First-principles data

| Compound | Symmetry | System | Theory | Remark | Isotropic component of the tin-119 hyperfine tensor [MHz] | ¹¹⁹Sn dipolar hyperfine coupling T (A∥ = a_iso + 2T) [MHz] |
|---|---|---|---|---|---|---|
| rutile SnO2 | P42/mnm | Ga on Sn's site next to Ta on Sn's site, charge +1, spin 1/2, about Cs symmetry, nucleus: Sn with 6 O at 2.03 to 2.21 Å, 2.21 Å from the atom with the most spin | PBEsol on HSE06 geometries | the isotropic part lacks core polarization | 135 | 3.81 |